Within r2SCAN ΔSCF on r2SCAN+rVV10 geometries, an O atom (in C2H6GaO3; bonded to 2 O) of the adsorbed product of the step O-GaMe2* + O3 → O-GaMe(OOOMe)* (earlier: GaMe3 binds at O-H and loses Me as CH4) on hydroxylated α-cristobalite SiO₂(101) (single silanols, 4.9 OH/nm²) (adsorption density 0.61 nm⁻²) (remark: not checked against measurements; the product may have lower forms) is found to have an initial-state part of the O 1s shift (relative to O bonded to 2 O in gaseous O3) of -5.10 eV.